DFT results

ZrSi2O6 (space group #21), biaxial ε∥ = +2.4%, (001) plane by rigid-ion Morse (force field) -> ΔE vs. the undeformed cell 5.237 meV/atom, mean biaxial stress (tension positive) 1.971 GPa